Calculated properties

| Formula | Symmetry | Method | Result |
|---|---|---|---|
| trigonal Mo4Nb2W3 | P-3m1 | DFT-r2SCAN | interband ε2 (0.5 eV) 93; interband ε2 (0.75 eV) 38; interband ε2 (1 eV) 33; interband ε2 (1.25 eV) 36; interband ε2 (1.5 eV) 33; interband ε2 (2 eV) 26 |
| orthorhombic AuNi2Pt | Pmmm | DFT-r2SCAN | states at the Fermi level 0.91 per eV per atom |
| triclinic C17H15BrN2O3 | P-1 | r2SCAN+rVV10 | hole mass (along [1−1−1]) 2.2 m_e; hole mass (at 16° from [11−1]) 49 m_e |
| Ti6BiSb | Amm2 | DFT-r2SCAN | elastic constant (C44) 51.3 GPa; elastic constant (C55) 33.6 GPa; elastic constant (C66) 54.9 GPa |
| tetragonal Hf2Pt9Zn | P4/mmm | DFT-r2SCAN | interband ε2 (3 eV) 22; interband ε2 (5 eV) 11 |
| monoclinic BrCsGeI2 | Cm | r2SCAN+rVV10 | mean electron effective mass 0.22 electron masses |
| tetragonal MnNi2W | I4/mmm | DFT-r2SCAN | sizes of spin moments (with spin-orbit coupling, W) 0.50 μB; sizes of spin moments (with spin-orbit coupling, Mn) 2.76 μB; net spin moment (with spin-orbit coupling) 2.32 μB per formula unit |
| orthorhombic HfInNb2 | Imm2 | DFT-r2SCAN | interband ε2 (3 eV) 18; interband ε2 (5 eV) 10 |